Ta2RuPd (P4/mmm) by DFT (r2SCAN) -> ε″ (interband, 3 eV) 17, ε″ (interband, 5 eV) 14
Rh₅NiMn₂B₂ (P4/mbm, no. 127) by DFT (r2SCAN) -> Mn-site Vzz -1.59 ×10²¹ V/m², EFG asymmetry (Mn) 0.46, size of the Mn NMR quadrupolar coupling CQ 12.7 MHz, highest Mn NQR frequency 3.66 MHz, Ni-site Vzz 1.99 ×10²¹ V/m², EFG asymmetry (Ni) 0.15
VMnSe₄ (P2/m, no. 10) by hybrid DFT (HSE06) -> calculated Eg 0.00 eV
Pb₃La₅ (P6₃/mcm, no. 193) by DFT (r2SCAN) -> net spin moment μS from a spin-orbit calculation 2.96 μB per formula unit
InSc₃B₄ (Pmmm, no. 47) by DFT (r2SCAN) -> Sc 3d orbital occupancy per atom 1.9, DOS-weighted average of E − EF over occupied Sc 3d states -2.29 eV, In 5s orbital occupancy per atom 1.1, DOS-weighted average of E − EF over occupied In 5s states -6.29 eV, In 5p orbital occupancy per atom 2.3, DOS-weighted average of E − EF over occupied In 5p states -2.82 eV
LiSrBiS3 (P21/m) by DFT (r2SCAN) -> conduction-band density-of-states effective mass 0.92 mₑ, conduction band effective density of states Nc at 300 K 2.2e+19 cm^-3, spacing of the two lowest CBs 0.36 eV, mh* 1.3 mₑ, hole density-of-states effective mass 2.8 mₑ, NV (300 K) 1.2e+20 cm^-3
SnRh₂Mg₄Ge (P-6m2, no. 187) by DFT (r2SCAN) -> L* (CIELAB colour) 78, a* (CIELAB colour) 1, CIELAB b* (+ yellow, − blue) 9, metric chroma C*ab 9
UPdRbS₃ (Cmcm, no. 63) by r²SCAN+rVV10 -> absolute local spin moment on U including SOC 1.26 Bohr magnetons